Computed values

Within DFT-r2SCAN, a Zn atom (neighbours O at 2.07, 2.08, 2.11, 2.16 and 2.16 Å; nearest metal Zn at 2.71 Å; 3.2 Å from the defect) at interstitial H (charge +1; as a hydroxyl; nearest metals Zn at 2.4 Å, In at 2.7 Å, In at 2.9 Å, Zn at 2.9 Å and In at 2.9 Å) in amorphous InGaZnO4 (remark: such values missed their lab check; a learned potential made the glass; includes a lasting rearrangement of the glass) is found to have a ⁶⁷Zn quadrupole coupling constant (C_Q) of 8.6 MHz and an EFG tensor asymmetry of 0.30.